First-principles data

Be2La2O5 in C2/c, no. 15
functional: HSE06 hybrid DFT
theoretical bandgap energy: 5.67 eV

AgLi in P-6m2, no. 187
functional: r2SCAN meta-GGA
theoretical bandgap energy: 0.00 eV

TaTlO3 in Pm-3m, no. 221
functional: r²SCANh
theoretical bandgap energy: 1.49 eV

Ni2AgLiF6 in Immm, no. 71
functional: HSE06 hybrid DFT
theoretical bandgap energy: 4.21 eV

Al2Co4TaHf in R-3m, no. 166
functional: r2SCAN meta-GGA
theoretical bandgap energy: 0.00 eV

CrCoO4 in Cmcm, no. 63
functional: r²SCAN+U
theoretical bandgap energy: 1.74 eV

SrCsAs in P4/nmm, no. 129
functional: HSE06 hybrid DFT
theoretical bandgap energy: 1.72 eV

InBa2O3Cl in P4/nmm, no. 129
functional: DFT (PBE)
theoretical bandgap energy: 1.97 eV

low-BaSi2O5
functional: DD-r²SCANH with spin-orbit coupling
theoretical bandgap energy: 8.77 eV

Pt3Y2Si in P6/mmm, no. 191
functional: r2SCAN meta-GGA
theoretical bandgap energy: 0.00 eV

Ca5B2N13 in R-3m, no. 166
functional: DFT (PBE)
theoretical bandgap energy: 0.00 eV

BiCmCl6 in P-3, no. 147
functional: HSE06 hybrid DFT
theoretical bandgap energy: 4.72 eV